First-principles data

LaCoC2 in Amm2, (110) surface, 11.8 Å film / r²SCAN / surface energy σ: 1.4 J m-2
Cs₂GeSe₃ in C2/m, Sb dopant on a Se site (SbSe) (site 1 of 3), 1 in 18 / PBEsol / net μ_spin per cell: 1 μB / largest single-site spin moment (m_max): 0.317 μB